formula & space group & system & theory & remark & result \\
\hline
MgZn3O4 & Amm2 & - & WC & - & mean atomic volume 12 Å3/atom \\
NaLiTe2 & P63/mmc & - & PBEsol+D3(BJ) & doubtful & density of states N(E) averaged over approximately E$_F$ ± 0.2 eV 0.062 states/eV per atom \\
Al$_6$Ni$_5$Pd & C2/m & - & vdW-DF & - & density of states N(E) averaged over approximately E$_F$ ± 0.4 eV 0.429 states/eV per atom \\
Al$_2$CoCu$_2$ & R3m & +2% (0001) biaxial strain & DFT (PBEsol) & - & density of states N(E) averaged over approximately E$_F$ ± 0.2 eV 0.712 states/eV per atom; spin polarisation in the vicinity of the Fermi level -37.77 %; largest local magnetic moment (spin contribution) 1.166 μB \\